First-principles data

compound & space group & case & method & result \\
\hline
1T-SnSe$_2$ & - & +1.8% shear strain between [1-100] and [0001] & TASK & hole mass (harmonic mean over directions) 0.953 m_e \\
W3Ta5 & Cmm2 & on the lattice of W3Mo5 & r2SCAN & density of states within about 0.2 eV of the Fermi level 0.746 states/eV per atom \\